First-principles data

crystal & case & theory & remark & result \\
\hline
near-interfacial C_i defect in the SiO₂-on-4H-SiC(11-20) structure & 0.7 Å into the amorphous SiO2 from interface 2, bonded to 1 C + 1 O at charge +2, bonded to 1 C + 1 O + 1 Si at charge -2 & HSE06 & one site in one model & net spin moment (charge state +1) 1 μB; length of the C atom's shortest bond, to O (charge state +1) 1.181 Å; intrinsic atomic orbital (IAO) charge of the C atom (charge state +1) 0.24 e; largest Hirshfeld spin of one atom, on O (charge state +1) 0.35 μB \\
Mg substituting for the Ga of a Ga dangling bond with three N back-bonds near the interface of Si₃N₄ on the polar faces of GaN & 0.6 Å deep in GaN, interface 1, Ga-face (0001) GaN/Si₃N₄ & HSE06 & one site in one model & net spin moment (charge state 0) 0.00 μB; length of the Mg atom's shortest bond, to N (charge state 0) 1.977 Å; intrinsic atomic orbital (IAO) charge of the Mg atom (charge state 0) 1.63 e \\